First-principles data

Al vacancy near the Si3N4/polar-Al0.25Ga0.75N interfaces, 3.9 Å into Al0.25Ga0.75N from interface 2, N-polarity (000-1) face of Al0.25Ga0.75N touching Si3N4, 4 bonds to N; HSE06 hybrid DFT (remark: one site in one model; a nearby site is lower; a lower state of another sort isn't counted; the defect moves or rebonds away from this site; not converged with the cell's size; this method missed its lab check; includes rebonding); vertical transition level relative to the valence band maximum of Al0.25Ga0.75N, q = -2 → -3: 3.37 eV; structural relaxation energy after vertical charging, q = -2 to q = -3: 0.99 eV; vertical transition level relative to the valence band maximum of Al0.25Ga0.75N, q = -3 → -2: 1.67 eV; structural relaxation energy after vertical charging, q = -3 to q = -2: 0.70 eV; configuration coordinate displacement ΔQ for the -2/-3 transition: 20.1 amu^½ Å
O_i near the SiO2/Al0.25Ga0.75N interface, both polar faces of Al0.25Ga0.75N, 0.3 Å into the amorphous SiO2 from interface 2, the N face, (000-1), of Al0.25Ga0.75N against SiO2, bonded to 1 Ga + 1 O + 1 Si at charge +2, bonded to 1 Ga + 1 Si at charge -2; HSE06 hybrid DFT (remark: one site in one model; the defect moves or rebonds away from this site; this method missed its lab check; includes rebonding); vertical transition level relative to the valence band maximum of Al0.25Ga0.75N, q = +1 → 0: 1.94 eV; structural relaxation energy after vertical charging, q = +1 to q = 0: 1.85 eV; configuration coordinate displacement ΔQ for the +1/0 transition: 3.9 amu^½ Å
Al vacancy close to the Al0.25Ga0.75N(0001)/Al2O3 interface, 6.0 Å into the Al0.25Ga0.75N from interface 1 (Ga-face (0001) Al0.25Ga0.75N against Al2O3), site bonded to 4 N; HSE06 hybrid DFT (remark: one site in one model; this method missed its lab check); vertical transition level relative to the valence band maximum of Al0.25Ga0.75N, q = -2 → -3: 3.19 eV; structural relaxation energy after vertical charging, q = -2 to q = -3: 0.73 eV; vertical transition level relative to the valence band maximum of Al0.25Ga0.75N, q = -3 → -2: 1.88 eV; structural relaxation energy after vertical charging, q = -3 to q = -2: 0.59 eV; configuration coordinate displacement ΔQ for the -2/-3 transition: 1.7 amu^½ Å